{"formula": "CuAsO2", "sg": "P-1", "case": "freestanding sheet, 1-layer", "xc": "MACE-MPA-0+D3(BJ) (machine-learned potential)", "formation enthalpy [eV/atom]": -0.74}
{"formula": "Zr4V8W4C7N", "sg": "Fmm2", "xc": "MACE-MPA-0 (machine-learned potential)", "formation enthalpy [eV/atom]": -0.37}
{"formula": "Cd2TaNbO7", "sg": "Cm", "xc": "PBEsol", "formation enthalpy [eV/atom]": -2.17}
{"formula": "Hf6RuS", "sg": "P-1", "xc": "r²SCAN", "formation enthalpy [eV/atom]": -0.46}
{"formula": "Hf2SnS6", "sg": "P-31m", "xc": "PET-OMat-S+D3(BJ) (machine-learned potential)", "formation enthalpy [eV/atom]": -1.26}
{"formula": "CuSnBiSe3", "sg": "P21/m", "xc": "HSE06", "formation enthalpy [eV/atom]": -0.33}
{"formula": "Hf2Fe3Sn", "sg": "P63/mmc", "xc": "HSE06", "remark": "doubtful: it includes the strain energy of another functional's geometry", "formation enthalpy [eV/atom]": -0.11}
{"formula": "Na2ThF6", "sg": "P-31m", "xc": "PBEsol", "formation enthalpy [eV/atom]": -3.50}
{"formula": "Nb3Te2", "sg": "I4/mmm", "xc": "LDA", "remark": "doubtful: it includes the strain energy of another functional's geometry", "formation enthalpy [eV/atom]": -0.34}
{"formula": "BaSr2Lu4O9", "sg": "R3", "xc": "HSE06", "formation enthalpy [eV/atom]": -3.35}
{"formula": "KMnVF6", "sg": "P312", "xc": "r2SCAN+rVV10", "remark": "doubtful: it includes the strain energy of another functional's geometry", "formation enthalpy [eV/atom]": -3.11}
{"formula": "ZrSnO4", "sg": "I41md", "xc": "r2SCAN+rVV10", "remark": "doubtful: it includes the strain energy of another functional's geometry", "formation enthalpy [eV/atom]": -2.88}
{"formula": "LaInZnTe3", "sg": "P21/m", "xc": "TM", "remark": "doubtful: it includes the strain energy of another functional's geometry", "formation enthalpy [eV/atom]": -0.76}
{"formula": "Mg4La3Ag4", "sg": "Immm", "xc": "PET-OMat-S (machine-learned potential)", "formation enthalpy [eV/atom]": -0.26}
{"formula": "Sc5CuSe2S6", "sg": "R3m", "xc": "mBEEF", "remark": "doubtful: it includes the strain energy of another functional's geometry", "formation enthalpy [eV/atom]": -1.83}
{"formula": "Mg2Rh3In", "sg": "P4/mmm", "xc": "r2SCAN+SOC", "formation enthalpy [eV/atom]": -0.52}
{"formula": "RuCo6", "sg": "R-3m", "xc": "BEEF-vdW", "remark": "doubtful: it includes the strain energy of another functional's geometry", "formation enthalpy [eV/atom]": 0.13}
{"formula": "SrLa2P", "sg": "R3m", "xc": "PBEsol", "formation enthalpy [eV/atom]": -0.71}
{"formula": "Ba2Ag2AsSb", "sg": "P-6m2", "xc": "r²SCAN", "formation enthalpy [eV/atom]": -0.93}
{"formula": "Ba2CoN2", "sg": "C2/m", "xc": "PBEsol", "formation enthalpy [eV/atom]": -0.53}
{"formula": "Ir4MgZnAl2", "sg": "I4/mmm", "xc": "MACE-MPA-0 (machine-learned potential)", "formation enthalpy [eV/atom]": -0.62}
{"formula": "bismuth tantalate", "sg": "P-1", "xc": "MACE-MPA-0+D3(BJ) (machine-learned potential)", "formation enthalpy [eV/atom]": -2.47}
{"formula": "ordered PbS0.6Se0.4", "sg": "C2/m", "xc": "PBEsol", "formation enthalpy [eV/atom]": -0.55}
{"formula": "Zr8C5N3", "sg": "R-3m", "xc": "rMS-RPBEl", "formation enthalpy [eV/atom]": -1.25}
{"formula": "Hf2PdGe2", "sg": "P4/mbm", "xc": "mBEEF", "remark": "doubtful: it includes the strain energy of another functional's geometry", "formation enthalpy [eV/atom]": -0.75}
{"formula": "Sr2Sn2ZnCdSb4", "sg": "Cm", "xc": "HSE06", "remark": "doubtful: it includes the strain energy of another functional's geometry", "formation enthalpy [eV/atom]": -0.46}
{"formula": "Co7Pt6", "sg": "R-3m", "xc": "PBEsol", "formation enthalpy [eV/atom]": -0.01}
{"formula": "ScZrRuAg", "sg": "P4mm", "xc": "r2SCAN+D3(BJ)", "formation enthalpy [eV/atom]": -0.44}
{"formula": "ordered Nb2Se0.75S0.25", "sg": "I4mm", "xc": "rVV10", "formation enthalpy [eV/atom]": -0.54}
{"formula": "LuLi5", "sg": "C2/m", "xc": "SOGGA", "formation enthalpy [eV/atom]": 0.12}
{"formula": "Y2RuNi", "sg": "P4/mmm", "xc": "HSE06", "remark": "doubtful: it includes the strain energy of another functional's geometry", "formation enthalpy [eV/atom]": -0.46}
{"formula": "W6Ag", "sg": "C2/m", "xc": "optB88-vdW", "remark": "doubtful: it includes the strain energy of another functional's geometry", "formation enthalpy [eV/atom]": 0.34}